DFT results

Formula & Symmetry & Method & Result \\
\hline
monoclinic Sc₅Te₈ & C2/m & DFT (r2SCAN) & a-axis length 13.66 Å; cell parameter along the b axis 8.262 Å; length of lattice vector c 9.793 Å \\
tetragonal Ru₂YGeP & I4mm & DFT (r2SCAN) & a-axis length 4.125 Å; length of lattice vector c 9.730 Å \\